thermal ALD W on W(110), pulse sequence W(CH₃)₆ → 1,3-cyclohexadiene, doses: 10 Pa for 2 s then 100 Pa for 10 s, with 5 s purges, chd: 1,3-cyclohexadiene; a mean-field microkinetic model on RPBE//rev-vdW-DF2 (worse than guessing on published processes) (remark: this model missed its lab check; the model has no sink for the precursor's carbon, so any that stays limits growth; saturation is unsure, as dense layers rebuild the surface; no growth of W, with solid C favoured; that may be false, as this functional puts deposition too far uphill); net W growth per cycle (200 °C) 0.00 atoms/nm²